First-principles data

RPBE//rev-vdW-DF2 gives the reaction AlH(CH3)2* → AlH(CH3)* + CH3* on Al/Ni-terminated NiAl(110) precovered with 3.0 (EtCp) per nm² (1.64 nm² cell) (remark: an adsorbed state may be short-lived; the saddle has no imaginary mode on a rigid slab) a reverse barrier height, Eb,rev, from products at infinite separation on the surface of 0.76 eV.
rev-vdW-DF2 predicts that the reaction SiH2I2* → SiHI2* + H* on Co/Si-terminated CoSi(100) precovered with 0.6 iPr-dad per nm² (1.56 nm² cell, iPr-dad: 1,4-diisopropyl-1,4-diazabutadiene) (remark: this method missed its lab check on clean surfaces' barriers; an adsorbed state may be short-lived) has a reverse barrier height, Eb,rev, from products at infinite separation on the surface of 0.60 eV.
RPBE//rev-vdW-DF2 gives the step SiH₂I₂* → SiHI₂* + H* on EtCp-precovered NiSi(111) (Ni/Si termination, 1.9 EtCp nm⁻²) (1.54 nm² cell) (remark: the saddle has no imaginary mode on a rigid slab; the top lies below the separated reactants or products) a reverse barrier height, Eb,rev, from products at infinite separation on the surface of 1.32 eV and an ETS relative to the gas-phase reactant of 0.36 eV.
optB88-vdW//rev-vdW-DF2 predicts that the reaction CH4* → CH3* + H* on Si-terminated CoSi2(111) precovered with 5.4 CH3 per nm² (1.12 nm² cell) (remark: the same calculation in rev-vdW-DF2 missed its lab check on clean surfaces' barriers; the surface itself rearranges; the layer rearranges into a lower form than its reference) has a reverse barrier height, Eb,rev, from products at infinite separation on the surface of 2.03 eV.
RPBE//rev-vdW-DF2 gives the reaction CH3CH2OH* → CH3CH2O* + H* on Mo(110) precovered with 10.7 CO per nm² (1.12 nm² cell) a reverse barrier height, Eb,rev, from products at infinite separation on the surface of 1.25 eV and a change in apparent activation energy relative to the clean surface, both measured from the gas phase of 1.53 eV.
RPBE//rev-vdW-DF2 predicts that the reaction SiH3CH3* → CH3* + SiH3* on Si-terminated MnP-type RhSi(011) (axes b < a < c) precovered with 8.8 Cl per nm² (1.58 nm² cell) (remark: the saddle has no imaginary mode on a rigid slab) has a reverse barrier height, Eb,rev, from products at infinite separation on the surface of 1.11 eV and an ETS relative to the gas-phase reactant of 2.20 eV.
RPBE//rev-vdW-DF2 gives the reaction CH3CHCH2* → CH2CHCH2* + H* on Si-terminated IrSi(011) (axes b < a < c) precovered with 15.3 Si per nm² (1.57 nm² cell) (remark: the surface itself rearranges; an adsorbed state may be short-lived; the barrier may be too high, as the path starts above the reactants' lowest state; the layer is metastable) a reverse barrier height, Eb,rev, from products at infinite separation on the surface of 1.37 eV.
RPBE//rev-vdW-DF2 gives the reaction HCOOH* → HCO* + OH* on Ru(0001) precovered with 1.3 dmpd per nm² (1.59 nm² cell, dmpd: 2,4-dimethylpentadienyl) (remark: an adsorbed state may be short-lived) a reverse barrier height, Eb,rev, from products at infinite separation on the surface of 0.77 eV.
r2SCAN+rVV10//rev-vdW-DF2 predicts that the reaction SiHCl₃* → SiHCl₂* + Cl* on Ni-terminated δ-Ni₂Si(100) (axes b < a < c) precovered with 2.9 PF₃ per nm² (1.05 nm² cell) (remark: the same calculation in rev-vdW-DF2 missed its lab check on clean surfaces' barriers; the layer rearranges into a higher form than its reference, and a lower one may exist) has a reverse barrier height, Eb,rev, from products at infinite separation on the surface of 1.38 eV, an ETS relative to the gas-phase reactant of -0.87 eV and a change in apparent activation energy relative to the clean surface, both measured from the gas phase of 0.66 eV.
RPBE//rev-vdW-DF2 gives SiH₂Cl₂* → SiH₂Cl* + Cl* on tetragonal WSi₂(112), Si-terminated, 4.0 N(CH₃)₂ nm⁻² precoverage (1.24 nm² cell) (remark: the barrier may be too high, as the path starts above the reactants' lowest state) a reverse barrier height, Eb,rev, from products at infinite separation on the surface of 2.01 eV, an ETS relative to the gas-phase reactant of 2.32 eV and a change in apparent activation energy relative to the clean surface, both measured from the gas phase of 1.54 eV.
rev-vdW-DF2 predicts that AlH(CH₃)₂* → AlH(CH₃)* + CH₃* on PF₃-precovered (3.0 nm⁻²) Al/Rh-terminated RhAl(110) (1.01 nm² cell) (remark: this method missed its lab check on clean surfaces' barriers; a bond is so stretched that an adsorbate may be little more than its pieces; the layer rearranges into a higher form than its reference, and a lower one may exist) has a reverse barrier height, Eb,rev, from products at infinite separation on the surface of 0.67 eV.
RPBE//rev-vdW-DF2 predicts that CH₃CH₂OH* → CH₃CHOH* + H* on Rh(111) precovered with 3.0 CH₂CHCH₂/nm² (1.01 nm² cell) has a reverse barrier height, Eb,rev, from products at infinite separation on the surface of 0.47 eV.